Simulation summary

Within r2SCAN + spin-orbit coupling + Boltzmann transport with a constant mean free path, GeRh$_{2}$ (Pnma, orthorhombic) (crystal structure from r2SCAN, cell edges b, a, c in order of increasing length) (remark: the same calculation in r2SCAN missed its lab check) is found to have an apparent carrier conc. n$_{Hall}$ at 295 K (from magnitude of avg. R$_{H}$) of 5.60 ×10²² cm⁻³ and a μ$_{H}$/λ at 295 K (mean free path λ in nm) of 0.729 cm²/(V s).
Within r2SCAN + Boltzmann transport with a constant mean free path, α-AsRh$_{2}$ (structure optimized with r2SCAN) (remark: this method missed its lab check) is found to have an apparent carrier conc. n$_{Hall}$ at 295 K (from magnitude of avg. R$_{H}$) of 2.27 ×10²² cm⁻³ and a μ$_{H}$/λ at 295 K (mean free path λ in nm) of 2.67 cm²/(V s).